DFT results

AsInMnSe [#160] by GGA-PBEsol (remark: not the ground state) => stiffness matrix element C44 14.79 GPa, maximum atom-resolved spin moment 4.281 μ_B, ν_H 0.345, longitudinal sound speed in the polycrystalline material 3.917 km/s, S-wave velocity of the polycrystalline material 1.907 km/s, θ_D from the mean sound velocity 214.4 K
intermetallic Ta4Ti3 [#191] by GGA-PBEsol (remark: doubtful: the cell is unstable against strain in DFT) => stiffness matrix element C44 17.51 GPa, ν_H 0.424, longitudinal sound speed in the polycrystalline material 4.010 km/s, S-wave velocity of the polycrystalline material 1.454 km/s, θ_D from the mean sound velocity 191.5 K
HgSSeZn [#160] by PET-MAD-S 1.6+D3(BJ) (machine-learned potential) => stiffness matrix element C44 18.31 GPa, ν_H 0.352, longitudinal sound speed in the polycrystalline material 3.588 km/s, S-wave velocity of the polycrystalline material 1.712 km/s, θ_D from the mean sound velocity 199.1 K
intermetallic Zr8Ni [#139] by EAM (force field) (remark: doubtful: it relaxed to a cell whose proportions differ from the given one's by over 8%) => stiffness matrix element C44 66.04 GPa, ν_H 0.375
intermetallic V3Ta2Al [#123] by PET-OMat-S (machine-learned potential) => stiffness matrix element C44 56.89 GPa, ν_H 0.341, longitudinal sound speed in the polycrystalline material 4.947 km/s, S-wave velocity of the polycrystalline material 2.429 km/s, θ_D from the mean sound velocity 325.8 K
CaCdHP [#166], in the unit cell of CaZnPH by MACE-MPA-0+D3(BJ) (machine-learned potential) => stiffness matrix element C44 54.78 GPa, ν_H 0.279, longitudinal sound speed in the polycrystalline material 5.467 km/s, S-wave velocity of the polycrystalline material 3.026 km/s, θ_D from the mean sound velocity 396.8 K
InAg6Al [P4/mmm] by SevenNet-l3i5 (machine-learned potential) => stiffness matrix element C44 12.58 GPa, ν_H 0.438, longitudinal sound speed in the polycrystalline material 3.406 km/s, S-wave velocity of the polycrystalline material 1.133 km/s, θ_D from the mean sound velocity 145.8 K
Fr3HCl2 [P-3m1] by PET-MAD-S 1.6+D3(BJ) (machine-learned potential) => stiffness matrix element C44 7.69 GPa, ν_H 0.298, longitudinal sound speed in the polycrystalline material 2.047 km/s, S-wave velocity of the polycrystalline material 1.098 km/s, θ_D from the mean sound velocity 107.8 K
Hg8S3Se4Te [#123] by PET-MAD-S 1.6 (machine-learned potential) => stiffness matrix element C44 21.32 GPa, ν_H 0.359, longitudinal sound speed in the polycrystalline material 2.931 km/s, S-wave velocity of the polycrystalline material 1.373 km/s, θ_D from the mean sound velocity 160.2 K
intermetallic PtAg15 [#187] by PET-OMAD-S (machine-learned potential) => stiffness matrix element C44 36.18 GPa, ν_H 0.345, longitudinal sound speed in the polycrystalline material 3.945 km/s, S-wave velocity of the polycrystalline material 1.919 km/s, θ_D from the mean sound velocity 252.1 K
BaO6PPd [#149] by r²SCAN => stiffness matrix element C44 37.75 GPa, ν_H 0.321, longitudinal sound speed in the polycrystalline material 5.960 km/s, S-wave velocity of the polycrystalline material 3.058 km/s, θ_D from the mean sound velocity 428.0 K
Ca3Au2Mg2Sb4 (calcium gold magnesium antimonide) [#164] by MACE-MPA-0 (machine-learned potential) => stiffness matrix element C44 24.32 GPa, ν_H 0.268, longitudinal sound speed in the polycrystalline material 3.681 km/s, S-wave velocity of the polycrystalline material 2.072 km/s, θ_D from the mean sound velocity 228.3 K
intermetallic Re3Fe7Ni2Pd2 [#99] by SevenNet-0 (machine-learned potential) (remark: doubtful: it relaxed to a cell whose proportions differ from the given one's by over 8%) => stiffness matrix element C44 81.67 GPa, ν_H 0.389, longitudinal sound speed in the polycrystalline material 4.776 km/s, S-wave velocity of the polycrystalline material 2.036 km/s, θ_D from the mean sound velocity 292.2 K
Al2As5B2Ga [#160] by PET-OMat-S (machine-learned potential) => stiffness matrix element C44 44.35 GPa, ν_H 0.242, Vickers hardness (empirical model) 7.417 GPa, longitudinal sound speed in the polycrystalline material 5.745 km/s, S-wave velocity of the polycrystalline material 3.350 km/s, θ_D from the mean sound velocity 409.4 K
CaBi2TiO6 (calcium bismuth titanium oxide) [#146] by SevenNet-l3i5 (machine-learned potential) => stiffness matrix element C44 29.63 GPa, ν_H 0.325, longitudinal sound speed in the polycrystalline material 4.176 km/s, S-wave velocity of the polycrystalline material 2.126 km/s, θ_D from the mean sound velocity 290.5 K
W [Im-3m] by GGA-PBEsol => stiffness matrix element C44 149.6 GPa, ν_H 0.291, longitudinal sound speed in the polycrystalline material 5.230 km/s, S-wave velocity of the polycrystalline material 2.841 km/s, θ_D from the mean sound velocity 376.8 K; vs measured: C44 = 151.4 GPa (single crystal), Poisson's ratio = 0.284 (bcc), longitudinal speed of sound = 5410 m/s, transverse speed of sound = 2870 m/s (bcc), Debye temperature = 312 K (298 K)
intermetallic Ti2TaFe [#123] by MACE-MPA-0 (machine-learned potential) => stiffness matrix element C44 69.73 GPa, ν_H 0.386, longitudinal sound speed in the polycrystalline material 4.796 km/s, S-wave velocity of the polycrystalline material 2.070 km/s, θ_D from the mean sound velocity 280.6 K
Sb2Se6Sn3 [#162] by PET-MAD-S 1.6 (machine-learned potential) => stiffness matrix element C44 25.06 GPa, ν_H 0.286, longitudinal sound speed in the polycrystalline material 3.477 km/s, S-wave velocity of the polycrystalline material 1.903 km/s, θ_D from the mean sound velocity 206.1 K
LiBiO2 [P63/mmc] by GGA-PBEsol => stiffness matrix element C44 -2.44 GPa, optical transition energy (median) 5.060 eV
211 MAX phase AlCNb2 by SevenNet-0 (machine-learned potential) => stiffness matrix element C44 50.75 GPa, ν_H 0.359, longitudinal sound speed in the polycrystalline material 5.949 km/s, S-wave velocity of the polycrystalline material 2.787 km/s, θ_D from the mean sound velocity 380.4 K; vs measured: Poisson's ratio = 0.21, longitudinal speed of sound = 7165 m/s (211 MAX phase), transverse speed of sound = 4306 m/s, or 4.306 km/s (211 MAX phase), Debye temperature = 540 K (211 MAX phase, calorimetric)
intermetallic Y2Ru3Ag [#166] by PET-OMat-S (machine-learned potential) => stiffness matrix element C44 42.61 GPa, ν_H 0.377, longitudinal sound speed in the polycrystalline material 4.608 km/s, S-wave velocity of the polycrystalline material 2.050 km/s, θ_D from the mean sound velocity 260.2 K
Ba3Ta2CrO9 [P-3m1] by MACE-MPA-0 (machine-learned potential) => stiffness matrix element C44 52.72 GPa, ν_H 0.127, longitudinal sound speed in the polycrystalline material 4.356 km/s, S-wave velocity of the polycrystalline material 2.847 km/s, θ_D from the mean sound velocity 384.9 K
Hf2InO (hafnium indium oxide) [#194] by SevenNet-0 (machine-learned potential) (remark: doubtful: it relaxed to a cell whose proportions differ from the given one's by over 8%) => stiffness matrix element C44 54.28 GPa, ν_H 0.402, longitudinal sound speed in the polycrystalline material 4.141 km/s, S-wave velocity of the polycrystalline material 1.680 km/s, θ_D from the mean sound velocity 222.3 K
In2Al5P5N2 [R3m] by MACE-MPA-0 (machine-learned potential) => stiffness matrix element C44 27.48 GPa, ν_H 0.404, Vickers hardness (empirical model) 2.674 GPa